Simulation summary

ordered Si₀.₃Ge₀.₇ (No. 160) / PET-OMAD-S (machine-learned potential) / energy of formation: 0.01 eV/atom
Al3Nb3N8 (R-3m) / PET-OMAD-S (machine-learned potential) / energy of formation: -1.07 eV/atom
NdCo₈As₂ (No. 12) / PBE / energy of formation: -0.18 eV/atom
ZnTiBr₆ (No. 148) / PET-MAD-S 1.6 (machine-learned potential) / energy of formation: -1.25 eV/atom
Li₁₂Mn₄SO₁₁ (No. 38) / r2SCAN+rVV10 (remark: not the ground state) / energy of formation: -1.99 eV/atom
Nb₃AsP₂ (No. 8), Cm order with 50% unlike pairs / r2SCAN / energy of formation: -1.00 eV/atom
Ce3SnO8 (C2/m) / MACE-MPA-0+D3(BJ) (machine-learned potential) / energy of formation: -3.15 eV/atom
Ta₄MoN₄Cl₄ (No. 156) / PET-MAD-S 1.6 (machine-learned potential) (remark: doubtful: it includes the strain energy of another functional's geometry) / energy of formation: -0.62 eV/atom
HfNbTiN₃ (No. 156) / PET-OMat-S (machine-learned potential) / energy of formation: -1.51 eV/atom
PtNi₃Si₄ (No. 65) / LAK (remark: doubtful: it includes the strain energy of another functional's geometry) / energy of formation: -0.10 eV/atom
InSb₃Se₂Te₄ (No. 8) / PBE+D3(BJ) / energy of formation: -0.19 eV/atom
Ba₂SnTiO₆ (No. 225) / PW91 (remark: doubtful: it includes the strain energy of another functional's geometry) / energy of formation: -2.67 eV/atom
ThCr2Si2-type BaPd₂As₂ / r2SCAN (remark: doubtful: it includes the strain energy of another functional's geometry) / energy of formation: -0.82 eV/atom
Co₂NCl (No. 156) / PBEsol (remark: doubtful: it includes the strain energy of another functional's geometry) / energy of formation: 0.01 eV/atom
AuCuO₄Br₂, isolated sheet / SevenNet-0 (machine-learned potential) / energy of formation: -0.13 eV/atom
ordered In₀.₅Ga₀.₅Te (No. 130) / rev-vdW-DF2 / energy of formation: -0.29 eV/atom
InSe, isolated sheet / PBE / energy of formation: -0.54 eV/atom
BiGe₂InTe₅ (No. 156) / rev-vdW-DF2 / energy of formation: -0.17 eV/atom
Cd₃CuSn₂O₈ (No. 6) / PBEsol / energy of formation: -1.27 eV/atom
ordered HgS₀.₅Se₀.₅ (No. 38) / r2SCAN+SOC (remark: doubtful: it includes the strain energy of another functional's geometry) / energy of formation: 0.00 eV/atom
V3Co2NiSi3 (P3m1) / PBE / energy of formation: -0.30 eV/atom
CoNiCu (No. 156) / PBEsol (remark: doubtful: it includes the strain energy of another functional's geometry) / energy of formation: 0.08 eV/atom
MoReSe₄ (No. 8) / rev-vdW-DF2 / energy of formation: -0.40 eV/atom
Zn₂Hg₂S₃Se (No. 160) / PBE / energy of formation: -0.44 eV/atom